Simulation summary

CaSc2Pd9 in P4/mmm was studied in DFT (r2SCAN), where its states at the Fermi level equals 0.67 per eV per atom.
Cs$_3$HoTm$_2$Se$_6$ in C2/m, No. 12 was studied in r2SCAN+rVV10, where its energy of formation equals -2.03 eV/atom.
Ba$_2$Ni$_3$Si$_5$ in Ibam, No. 72 was studied in DFT (r2SCAN), where its field gradient Vzz (Ba) equals -8.83 ×10²¹ V/m², its field gradient's asymmetry (Ba) equals 0.83, its quadrupole coupling size (Ba) equals 50.4 MHz and its highest NQR line (Ba) equals 28.0 MHz.
C$_{12}$H$_9$Br$_3$N$_2$Zn in P$\bar{1}$, No. 2 was studied in r2SCAN+rVV10 shifted to the HSE06 gap, where its refractive index at long wavelengths equals 1.94, its electronic permittivity equals 3.78, its refractive index at 589 nm equals 2.10, its birefringence at long wavelengths equals 0.577, its birefringence at 589 nm equals 0.825 and its onset of direct absorption at 1 per μm equals 2.83 eV.
Tl2OsI2Br4 in C2/m was studied in r2SCAN+rVV10, where its field gradient Vzz (Tl) equals 3.11 ×10²¹ V/m², its field gradient's asymmetry (Tl) equals 0.55, its field gradient Vzz (I) equals 45.2 ×10²¹ V/m², its field gradient's asymmetry (I) equals 0.29, its quadrupole coupling size (I) equals 752 MHz and its highest NQR line (I) equals 222 MHz.
Within r2SCAN+U, NaPb2NpBr8 in P2/m is found to have a field gradient Vzz (Na) of 0.142 ×10²¹ V/m², a field gradient's asymmetry (Na) of 0.98, a quadrupole coupling size (Na) of 0.358 MHz, a highest NQR line (Na) of 0.205 MHz, a field gradient Vzz (Pb) of -6.08 ×10²¹ V/m² and a field gradient's asymmetry (Pb) of 0.92.
Within r2SCAN + spin-orbit coupling, CsAsF$_6$ in R$\bar{3}$, No. 148 is found to have a valence spin splitting of 0.00 meV, a valence spin splitting coefficient α of 0.00 eV Å, a conduction spin splitting of 0.00 meV and a conduction spin splitting coefficient α of 0.00 eV Å.
MgCo$_3$O(PO$_4$)$_3$ in P$\bar{1}$, No. 2 was studied in r2SCAN+U shifted to the HSE06 gap, where its refractive index at 589 nm (at 30° from c) equals 2.06, its refractive index at 589 nm (at 34° from a) equals 2.24 and its refractive index at 589 nm (at 45° from b) equals 2.33.
NaAg$_2$ZnF$_6$ in P2$_1$/c, No. 14 was studied in DFT (r2SCAN), where its plasma frequency equals 0.71 eV, its rms Fermi velocity equals 1.25 ×10⁵ m/s, its resistivity times mean free path equals 131 ×10⁻¹⁶ Ω m², its lowest plasma frequency equals 0.20 eV, its highest plasma frequency equals 1.14 eV and its resistivity times mean free path along best axis equals 51.7 ×10⁻¹⁶ Ω m².
Ca$_4$MgAl$_2$Si$_3$O$_{14}$ in P1, No. 1 was studied in GW (G₀W₀@r2SCAN), where its calculated band gap equals 7.37 eV.
Rh2In5 in C2/m was studied in DFT (r2SCAN), where its interband ε2 (0.5 eV) equals 59, its interband ε2 (0.75 eV) equals 42, its interband ε2 (1 eV) equals 36, its interband ε2 (1.25 eV) equals 32, its interband ε2 (1.5 eV) equals 30 and its interband ε2 (2 eV) equals 20.
Within DFT (r2SCAN), Y$_2$CoIrAl$_4$ in Amm2, No. 38 is found to have an electrons per atom (filled shells, Al 3p) of 2.2 and a band centre from the Fermi level (filled shells, Al 3p) of -2.94 eV.